PET-OMat-S (machine-learned potential) predicts that Sc₆Ni₃Zn₃BC₂ (#12) has a volume of 15.7 Å³ per atom.

PBEsol gives KLiVF₆ (#149) a magnetic moment of 0.11 μB per atom.

CAM-B3LYP gives Cd₄Hg₂SeSTe₄ (#21) a calculated smallest direct gap of 3.149 eV.

PBEsol predicts that CuS₂F (#20) has a formation energy of -0.64 eV per atom.

HSE06 predicts that Ba₂Na₂Te₂Se (#12) has a calculated smallest direct gap of 2.719 eV.

PBEsol gives Mg₈SSe₇ (#156) (-1.5% biaxial strain in the (0001) plane) a hole mass (harmonic mean over directions) of 0.728 m_e, an energy relative to the unstrained cell of 2.820 meV/atom and a mean in-plane stress, positive in tension of -1.172 GPa.

AM05 predicts that Sr₂Ni₄Mg₃Zn₃ (#10) has a formation energy of -0.11 eV per atom.

DD-RSH-CAM predicts that Na₂InBiBr₆ (#146) has a calculated smallest direct gap of 3.247 eV.

LDA gives RhAuCu₄ (#47) a density of states within about 0.2 eV of the Fermi level of 0.705 states/eV per atom.

HSE06 gives CsRbNa2SeS (Pmm2) a calculated band gap of 3.05 eV.

r2SCAN predicts that SnGe₁₄Si (#160) has a calculated band gap of 0.00 eV.

rev-vdW-DF2 predicts that FeGa2S4 (P-3m1) (no spin) has an energy relative to the ferromagnetic start of -460.3 meV per Fe atom.

PBEsol predicts that Rh₄Co₅Ni (#187) (+2% uniaxial strain along [11-20]) has a magnetic moment of 1.01 μB per atom.

PBEsol predicts that MnSnPAs (#24) (remark: not the ground state) has a volume of 22.5 Å³ per atom.

SevenNet-l3i5 (machine-learned potential) gives MgPb₃Sn₂Se₆ (#156) (-1% uniaxial strain along [11-20]) an energy relative to the unstrained cell of 0.375 meV/atom and a uniaxial stress, positive in tension of -0.431 GPa.

LAK predicts that Mo₃Co₄Ni₅ (#123) has a density of states within about 0.4 eV of the Fermi level of 1.256 states/eV per atom.

PBEsol predicts that FeCo₄Pt₆Cu (#25) has a formation energy of -0.10 eV per atom.

r2SCAN gives In2Al2AsSb3 (Fmm2) a density of 4.941 g/cm³, a mean distance to the nearest neighbour of 2.611 Å, a lattice constant a of 8.803 Å, a lattice constant b of 8.847 Å, a lattice constant c of 12.49 Å and a mean distance from the In site to its 4 nearest neighbours of 2.772 Å.

PET-OMAD-S+D3(BJ) (machine-learned potential) gives CsYHgSe₃ (#63) (+1.5% uniaxial strain along [010]) an energy relative to the unstrained cell of 0.602 meV/atom and a uniaxial stress, positive in tension of 0.469 GPa.

MACE-MPA-0 (machine-learned potential) predicts that TaW₃Ir₂ (#65) (on the lattice of TaW3Cu2) has a bulk modulus of 458 GPa.

rVV10 predicts that VSn4Te10 (P-3m1) (-1% uniaxial strain along [11-20]) has a density of states within about 0.4 eV of the Fermi level of 0.780 states/eV per atom, a spin polarisation near the Fermi level of 20.95 %, a largest spin moment on one atom of 1.964 μB, an energy relative to the unstrained cell of -0.198 meV/atom and a uniaxial stress, positive in tension of -0.046 GPa.

r2SCAN predicts that Zr2Mo2CrC5 (R3m) (+2% uniaxial strain along [0001]) has a density of states within about 0.2 eV of the Fermi level of 0.254 states/eV per atom, a spin polarisation near the Fermi level of 11.72 %, a largest spin moment on one atom of 2.268 μB, an energy relative to the unstrained cell of 5.207 meV/atom and a uniaxial stress, positive in tension of 7.516 GPa.

r2SCAN gives Cs₂UO₂Cl₄ (#12) (+0.75% biaxial strain in the (001) plane) a lowest optical phonon at the zone centre (negative if imaginary) of 36.11 cm⁻¹, a mean electronic relative permittivity of 2.747 and a long-wavelength refractive index (mean over directions) of 1.657. In experiments on unstrained Cs2UO2Cl4 (C2/m), the refractive index is 1.614 (at 589 nm, least principal value).

SevenNet-l3i5 (machine-learned potential) predicts that KTaO₂ (#160) has a lowest optical phonon at the zone centre (negative if imaginary) of 115.8 cm⁻¹.